DFT results

| formula | case | functional | remark | result |
|---|---|---|---|---|
| the aqueous cleavage of the Al-N bond of AlF2(H2O)-NHAl(OH)2(H2O) (a cluster model of AlN) by H2O2 (keeping its O-O bond) | 3 further explicit waters, etchant at 1 mol/L, a path on which the metal first binds the new group | LC-ωPBE-D3(BJ)/SMD//B3LYP-D4 | this method missed its lab check; includes the metal's uptake of water; the metal may hold too few waters; forms with a further bridge, which can be much lower, were left out | Gibbs energy of the reactant complex relative to the separated reactants (25 °C) -15.8 kJ/mol; Gibbs energy of the first transition state relative to the separated reactants (Al-O forms, 25 °C) 16.5 kJ/mol; Gibbs energy of the intermediate relative to the separated reactants (with the bond whole and a new group other than water on the metal, 25 °C) -8.2 kJ/mol; Gibbs energy of the second transition state relative to the separated reactants (Al-N breaks and H transfer, 25 °C) 48.8 kJ/mol; Gibbs energy of the product complex relative to the separated reactants (25 °C) -46.5 kJ/mol |
| aqueous cleavage of the Si-O bond of SiF-O at a corner of the prism Si6O9, on the edge between its two triangles, whose other corners bear H (a cluster model of SiO2) by acid hydrolysis with H3O⁺ | with 3 extra explicit water molecules and 1 M etchant, via an associative route | r²SCAN-D4/SMD//B3LYP-D4 | this method missed its lab check; probably too high, as the hydronium must stay beside the bond | Gibbs energy of the reactant complex relative to the separated reactants (25 °C) 35.5 kJ/mol; Gibbs energy of the first transition state relative to the separated reactants (Si-O forms, 25 °C) 72.5 kJ/mol; Gibbs energy of the first intermediate relative to the separated reactants (adduct, 25 °C) 66.5 kJ/mol; Gibbs energy of the second transition state relative to the separated reactants (Si-O forms, 25 °C) 91.3 kJ/mol; Gibbs energy of the second intermediate relative to the separated reactants (adduct, 25 °C) 85.0 kJ/mol; Gibbs energy of the third intermediate relative to the separated reactants (adduct, 25 °C) 96.1 kJ/mol |
| Sc–N bond cleavage in Sc(OH)F(H$_2$O)-NHSc(OH)$_2$(H$_2$O) (a cluster model of ScN) by F⁻ in aqueous solution | 3 additional explicit water molecules, 1 M etchant, pathway in which the metal first binds the incoming group | LC-ωPBE-D3(BJ)/SMD//B3LYP-D4 | this method missed its lab check; includes the metal's uptake of water; the metal may hold too few waters; forms with a further bridge, which can be much lower, were left out | Gibbs energy of the reactant complex relative to the separated reactants (25 °C) -45.9 kJ/mol; Gibbs energy of the first transition state relative to the separated reactants (Sc-F forms, 25 °C) -14.7 kJ/mol; Gibbs energy of the intermediate relative to the separated reactants (with the bond whole and a new group other than water on the metal, 25 °C) -73.0 kJ/mol; Gibbs energy of the second transition state relative to the separated reactants (Sc-N breaks and H transfer, 25 °C) -24.0 kJ/mol; Gibbs energy of the product complex relative to the separated reactants (25 °C) -133.7 kJ/mol |
| cleavage of the W–O bond by aqueous OH⁻ in the WO$_2$(OH)-OWO$_2$OH cluster model of WO$_3$ | hydrolytic pathway, 1 M etchant, 6 added explicit waters | ωB97M-V/SMD//B3LYP-D4 | this method missed its lab check; includes the metal's uptake of water; the metal may hold too few waters; forms with a further bridge, which can be much lower, were left out | Gibbs energy of the reactant complex relative to the separated reactants (25 °C) -127.0 kJ/mol; Gibbs energy of the transition state relative to the separated reactants (W-O breaks, 25 °C) -90.4 kJ/mol; Gibbs energy of the product complex relative to the separated reactants (25 °C) -103.5 kJ/mol |
| the aqueous oxidation of the Si-As bond of SiH2(OH)-AsH2 (a cluster model of arsenic-doped silicon) by H2O2 with HCl | 3 further explicit waters, etchant at 1 mol/L, its parts already together, multistep oxidation | LC-ωPBE-D3(BJ)/SMD//B3LYP-D4 | this method missed its lab check | Gibbs energy of the reactant complex relative to the separated reactants (25 °C) 17.0 kJ/mol; Gibbs energy of the first intermediate relative to the separated reactants (adduct, 25 °C) 39.1 kJ/mol; Gibbs energy of the second transition state relative to the separated reactants (H transfer, 25 °C) 40.3 kJ/mol; Gibbs energy of the second intermediate relative to the separated reactants (adduct, 25 °C) 41.7 kJ/mol; Gibbs energy of the third transition state relative to the separated reactants (As-O forms, Si-As breaks, O-O breaks and H transfer, 25 °C) 101.9 kJ/mol; Gibbs energy of the product complex relative to the separated reactants (25 °C) -374.8 kJ/mol |
| aqueous cleavage of the Si-O bond of Si(OH)-O at a corner of the cube Si8O12, whose other corners bear H (a cluster model of SiO2) by F⁻ | with 3 extra explicit water molecules and 1 M etchant, via an associative route | LC-ωPBE-D3(BJ)/SMD//B3LYP-D4 | this method missed its lab check | Gibbs energy of the reactant complex relative to the separated reactants (25 °C) 23.6 kJ/mol; Gibbs energy of the first transition state relative to the separated reactants (Si-F forms, 25 °C) 53.3 kJ/mol; Gibbs energy of the intermediate relative to the separated reactants (adduct, 25 °C) 29.2 kJ/mol |
| the aqueous oxidation of the Ge-Ge bond of GeH2(GeH3)-GeH3 (a cluster model of germanium) by HO2⁻ | 6 further explicit waters, etchant at 1 mol/L, one-step oxidation | ωB97M-V/C-PCM//B3LYP-D4 | this method missed its lab check | Gibbs energy of the reactant complex relative to the separated reactants (25 °C) 33.5 kJ/mol; Gibbs energy of the product complex relative to the separated reactants (25 °C) -320.5 kJ/mol |
| aqueous cleavage of the Si-H bond of Si-H at a corner of a ten-atom cage cut from silicon and capped with H, as on a (111) face (a cluster model of silicon) by F⁻ with NH4⁺ | associative mechanism, 3 additional explicit waters, preformed etchant complex at 1 mol/L | ωB97M-V/C-PCM//B3LYP-D4 | this method missed its lab check | Gibbs energy of the reactant complex relative to the separated reactants (25 °C) 40.9 kJ/mol; Gibbs energy of the intermediate relative to the separated reactants (adduct, 25 °C) 57.5 kJ/mol; Gibbs energy of the second transition state relative to the separated reactants (Si-H breaks and H transfer, 25 °C) 137.6 kJ/mol; Gibbs energy of the product complex relative to the separated reactants (25 °C) -6.9 kJ/mol |